Calculated properties

Q: What does r2SCAN give for an O atom (bonded to 2 In and 1 Ga; 2.81 Å from the defect) at interstitial H (charge -1; as H on metal; nearest metals Ga at 1.6 Å, In at 1.8 Å, Ga at 3.3 Å, In at 3.3 Å and In at 3.5 Å) in indium gallium oxide (amorphous, 1 In per 1 Ga) (remark: not checked against measurements; a learned potential made the glass; usually not the lowest form at this charge; includes a lasting rearrangement of the glass; without the cell's charged background, about 0.2 eV higher per unit of positive charge; with the core hole its sign may differ)?
A: The initial-state O 1s binding energy relative to the average for oxygen in the defect-free film is -1.19 eV and the O 1s binding energy shift without final-state effects, relative to the same atom in the absence of the defect is -0.38 eV.

Task: estimate the r2SCAN result for an O atom (neighbours Ga at 1.89 Å (which has 4 O), Zn at 2.00 Å (4 O), Zn at 2.12 Å (4 O), Zn at 2.13 Å (4 O); 2.41 Å from the defect) at an O vacancy (charge 0; the missing O was bonded to 1 In and 3 Zn; nearest metals In at 1.5 Å, Zn at 2.0 Å, Zn at 2.1 Å, Zn at 2.2 Å and Ga at 3.9 Å) in InGaZnO4 in the amorphous phase (remark: not checked against measurements; a learned potential made the glass; with the core hole its sign may differ).
Answer: initial-state O 1s binding energy relative to the average for oxygen in the defect-free film 0.91 eV and O 1s binding energy shift without final-state effects, relative to the same atom in the absence of the defect 0.85 eV

Task: estimate the r2SCAN result for an O atom (neighbours In at 2.03 Å (which has 5 O), In at 2.05 Å (6 O), In at 2.08 Å (6 O)) in amorphous In-Ga-Zn oxide (In:Ga:Zn = 3:1:2) (defect-free, quenched sample 3) (remark: not checked against measurements; a learned potential made the glass).
Answer: initial-state O 1s binding energy relative to the average for oxygen in the defect-free film -0.24 eV

Task: estimate the r2SCAN result for an O atom (bonded to 3 In and 1 Zn; 3.66 Å from the defect) at an O vacancy holding one H (charge -1; as H on metal; the missing O was bonded to 2 In and 1 Ga; nearest metals Ga at 1.5 Å, In at 1.7 Å, In at 2.3 Å, Ga at 3.8 Å and In at 3.9 Å) in amorphous 2:1:1 indium-gallium-zinc oxide (remark: not checked against measurements; a learned potential made the glass; metals trap two of the electrons, and in HSE06 such forms are almost never as stable as charge +1; without the cell's charged background, about 0.2 eV higher per unit of positive charge; with the core hole its sign may differ).
Answer: initial-state O 1s binding energy relative to the average for oxygen in the defect-free film -0.10 eV and O 1s binding energy shift without final-state effects, relative to the same atom in the absence of the defect -0.34 eV

Q: What does r2SCAN give for an O atom (bonded to 4 In; 2.97 Å from the defect) at interstitial H (charge +1; as a hydroxyl; nearest metals In at 2.7 Å, In at 2.7 Å, In at 2.8 Å, In at 2.8 Å and In at 2.9 Å) in amorphous 10:1:1 indium-gallium-zinc oxide (remark: not checked against measurements; a learned potential made the glass; without the cell's charged background, about 0.2 eV higher per unit of positive charge; with the core hole its sign may differ)?
A: The initial-state O 1s binding energy relative to the average for oxygen in the defect-free film is 0.57 eV and the O 1s binding energy shift without final-state effects, relative to the same atom in the absence of the defect is 0.12 eV.

Task: estimate the r2SCAN result for an O atom (of a hydroxyl; neighbours Ga at 1.94 Å (which has 4 O), Zn at 2.05 Å (4 O), Zn at 2.21 Å (5 O); H at 0.998 Å; 1.0 Å from the defect) at interstitial H (charge +1; as a hydroxyl; nearest metals Ga at 2.4 Å, Zn at 2.5 Å, Zn at 2.6 Å, Zn at 2.8 Å and Ga at 2.9 Å) in amorphous 1:1:2 indium-gallium-zinc oxide (remark: not checked against measurements; a learned potential made the glass; without the cell's charged background, about 0.2 eV higher per unit of positive charge; with the core hole its sign may differ).
Answer: initial-state O 1s binding energy relative to the average for oxygen in the defect-free film 1.29 eV and O 1s binding energy shift without final-state effects, relative to the same atom in the absence of the defect 1.71 eV

Task: estimate the r2SCAN result for an O atom (bonded to 2 Ga and 2 Zn; 3.21 Å from the defect) at an O vacancy (charge +2; the missing O was bonded to 1 In and 2 Zn; nearest metals In at 2.3 Å, Zn at 2.6 Å, Zn at 2.9 Å, Zn at 2.9 Å and Zn at 3.1 Å) in amorphous 1:3:6 indium-gallium-zinc oxide (remark: not checked against measurements; a learned potential made the glass; without the cell's charged background, about 0.2 eV higher per unit of positive charge; with the core hole its sign may differ).
Answer: initial-state O 1s binding energy relative to the average for oxygen in the defect-free film 0.74 eV and O 1s binding energy shift without final-state effects, relative to the same atom in the absence of the defect 0.21 eV

Q: What does r2SCAN give for an O atom (bonded to 2 In and 2 Zn; 3.10 Å from the defect) at interstitial H (charge -1; as a hydroxyl; nearest metals Zn at 2.4 Å, Zn at 2.5 Å, In at 2.7 Å, Zn at 2.9 Å and Zn at 3.3 Å) in amorphous In-Ga-Zn oxide (In:Ga:Zn = 5:1:6) (remark: not checked against measurements; a learned potential made the glass; it may ionize in a larger cell; metals trap two of the electrons, and in HSE06 such forms are almost never as stable as charge +1; without the cell's charged background, about 0.2 eV higher per unit of positive charge; with the core hole its sign may differ)?
A: The initial-state O 1s binding energy relative to the average for oxygen in the defect-free film is -0.15 eV and the O 1s binding energy shift without final-state effects, relative to the same atom in the absence of the defect is 0.07 eV.